At the r2SCAN meta-GGA level, ZnSnSbP (Cc) shows an electronic permittivity by r2SCAN of 14.03.
At the r2SCAN meta-GGA level, tetragonal BaO$_2$ shows an electronic permittivity by r2SCAN of 3.36.
According to r2SCAN meta-GGA, Ag$_2$HgSiSeS$_3$ (Cm) has an electronic permittivity by r2SCAN of 7.26.
At the r2SCAN meta-GGA level, Ga4SnSb2Se (I-42m) shows an electronic permittivity by r2SCAN of 15.45.
According to r2SCAN meta-GGA, Al$_8$BiAs$_7$ (F-43m) has an electronic permittivity by r2SCAN of 8.81.
At the r2SCAN meta-GGA level, MgIn$_2$Se$_2$S$_2$ (R-3m) shows an electronic permittivity by r2SCAN of 5.78.
At the r2SCAN meta-GGA level, ordered CdSe$_{0.8}$S$_{0.2}$ (P3m1) shows an electronic permittivity by r2SCAN of 6.19.
At the r2SCAN meta-GGA level, α-NaFeO2-type KErSe$_2$ shows an electronic permittivity by r2SCAN of 5.02.
According to r2SCAN meta-GGA, ordered In$_{0.25}$Al$_{0.75}$As (P-43m) has an electronic permittivity by r2SCAN of 8.98.
At the r2SCAN meta-GGA level, AcOF (F-43m) shows an electronic permittivity by r2SCAN of 3.33.
At the r2SCAN meta-GGA level, MgHfO3 (R3c) shows an electronic permittivity by r2SCAN of 3.84.
At the r2SCAN meta-GGA level, Al$_2$CS (R-3m) shows an electronic permittivity by r2SCAN of 5.13.